Simulation summary

formula  symmetry  system  theory  remark  result  measured
In6Cd4Sb12Te  I-43m  -  r2SCAN  -  mass per unit volume 5.11 g/cc; ΔE vs. competing phases 85 meV atom⁻¹; E_coh 2.36 eV/atom  -
Ag3Pd2Hf  P4/mmm  -  phonons alone in r2SCAN, at 300 K  -  r2SCAN electron mean free path at 300 K 15.8 nm  -
(010)-oriented NbSe5 surface  Cmcm  -  r2SCAN+rVV10  -  E_vac − E_F 4.44 eV  -
BaAs  P-62m  -  r2SCAN+rVV10  -  average volume per atom 35.8 A^3/atom  -
Al3CrO6  R3  temperature: 300, grain: 20  r2SCAN+U  -  relative weight of four-phonon processes in the scattering of heat-conducting phonons at 300 K (r2SCAN+U Boltzmann transport) 2.3 %; r2SCAN+U BTE phonon MFP at 50% thermal conductivity accumulation at 300 K 66.5 nm  -
SnAu2Tb2  P4/mbm  -  r2SCAN, for the best-conducting or the mean polarisation  above a zero of ε1 at 6.00 eV that is too damped to count  E_pl of the lowest plasmon mode (best-conducting or average polarization) 13.66 eV  -
Al3Ge  P2/c  treated as non-magnetic  r2SCAN  -  mass per unit volume 3.46 g/cc; E_coh 3.54 eV/atom; density of states at the Fermi energy 0.359 per eV per atom  -
V2O  P42/mnm  -  r2SCAN  -  formation enthalpy -1.37 eV/atom  V2O (monoclinic): formation enthalpy -458 kJ/mol (298 K)